Computed values

Task: estimate the LDA result for In-doped wurtzite AlN with In on 25% of cation sites, confined to alternate (0001) planes (stress-free, Al36In12N48 cell, uniform polarization reversal through the layered hexagonal structure) (remark: not checked against measurements).
Answer: switching barrier 354.2 meV per formula unit, energy of the reversed state relative to the start, with the dopants left in place 0.1 meV per formula unit and spontaneous polarization (half the charge switched along c) 132.3 μC/cm²